{"compound": "Th3Sb4", "space_group": "I-43d", "method": "r2SCAN+rVV10", "nearest neighbours (Th–Sb) [Å]": 3.22}
{"compound": "Au4Mg5", "space_group": "No. 193", "method": "DFT (r2SCAN)", "nearest neighbours (Mg–Au) [Å]": 2.68, "nearest neighbours (Mg–Mg) [Å]": 2.85}
{"compound": "GeS", "space_group": "No. 156", "method": "r2SCAN+rVV10", "nearest neighbours (Ge–S) [Å]": 2.41}
{"compound": "Au2BPd6", "space_group": "No. 225", "method": "DFT (r2SCAN)", "nearest neighbours (Pd–B) [Å]": 2.06, "nearest neighbours (Pd–Au) [Å]": 2.86}
{"compound": "Ag4CeMg2", "space_group": "No. 139", "method": "DFT (r2SCAN)", "nearest neighbours (Ag–Ag) [Å]": 2.78, "nearest neighbours (Mg–Mg) [Å]": 2.82, "nearest neighbours (Ce–Ag) [Å]": 3.08}
{"compound": "CsHg3Pd", "space_group": "No. 221", "method": "DFT (r2SCAN)", "nearest neighbours (Pd–Hg) [Å]": 2.69, "nearest neighbours (Cs–Hg) [Å]": 3.81}
{"compound": "Ba6In2P", "space_group": "P21/c", "method": "DFT (r2SCAN)", "nearest neighbours (Ba–P) [Å]": 3.07, "nearest neighbours (Ba–In) [Å]": 3.71}
{"compound": "IrRuW2", "space_group": "No. 51", "method": "DFT (r2SCAN)", "nearest neighbours (W–Ru) [Å]": 2.73, "nearest neighbours (W–Ir) [Å]": 2.75}
{"compound": "BaCrIO6", "space_group": "P312", "method": "DFT (r2SCAN)", "nearest neighbours (I–O) [Å]": 1.90, "nearest neighbours (Cr–O) [Å]": 1.99, "nearest neighbours (Ba–O) [Å]": 2.69}
{"compound": "CoTe2Y6", "space_group": "No. 38", "method": "r2SCAN+rVV10", "nearest neighbours (Y–Co) [Å]": 2.76, "nearest neighbours (Y–Te) [Å]": 3.21}
{"compound": "La8IrSe4S3", "space_group": "R-3m", "method": "r2SCAN+rVV10", "nearest neighbours (La–Ir) [Å]": 2.89, "nearest neighbours (La–S) [Å]": 2.95, "nearest neighbours (La–Se) [Å]": 3.05}
{"compound": "AgCeFrTe3", "space_group": "No. 11", "method": "r2SCAN+rVV10", "nearest neighbours (Ag–Te) [Å]": 2.83, "nearest neighbours (Ce–Te) [Å]": 3.00, "nearest neighbours (Fr–Te) [Å]": 3.87}
{"compound": "AgB2Cl8Cs", "space_group": "No. 147", "method": "r2SCAN+rVV10", "nearest neighbours (B–Cl) [Å]": 1.86, "nearest neighbours (Ag–Cl) [Å]": 2.77, "nearest neighbours (Cs–Cl) [Å]": 3.52}
{"compound": "AgMn2O6Pa", "space_group": "No. 146", "method": "r2SCAN+U", "nearest neighbours (Mn–O) [Å]": 1.92, "nearest neighbours (Pa–O) [Å]": 2.19, "nearest neighbours (Ag–O) [Å]": 2.34}
{"compound": "InCrO4", "space_group": "Cmcm", "method": "r2SCAN+U", "nearest neighbours (Cr–O) [Å]": 1.65, "nearest neighbours (In–O) [Å]": 2.16}
{"compound": "C5H4AgF3N2O3S", "space_group": "No. 15", "method": "r2SCAN+rVV10", "nearest neighbours (C–H) [Å]": 1.08, "nearest neighbours (C–F) [Å]": 1.33, "nearest neighbours (C–N) [Å]": 1.33, "nearest neighbours (O–S) [Å]": 1.44, "nearest neighbours (Ag–N) [Å]": 2.18}